## Sc2O2S (space group P-3m1)
TM results
effective mass of electrons: 0.82 m_0

## AlLaO8Ta2 (space group P2/m)
r²SCAN results
remark: doubtful
effective mass of electrons: 1.03 m_0

## Cl4F4KRb3 (space group Amm2)
r²SCAN results
effective mass of electrons: 1.78 m_0

## AuI2Rb3 (space group Immm)
GGA-PBEsol results
effective mass of electrons: 0.70 m_0

## Al2CO (space group R-3m)
r²SCAN results
effective mass of electrons: 0.31 m_0

## CdMgTe4Zn2 (space group Pm)
GGA-PBEsol results
effective mass of electrons: 0.10 m_0

## AlGa2In2N5 (space group I-4m2)
r²SCAN results
effective mass of electrons: 0.14 m_0

## K2PdH2 (space group I4/mmm)
TM results
effective mass of electrons: 0.30 m_0